BiCuO2 (P21/m) / r2SCAN+U / heat of formation -1.05 eV/atom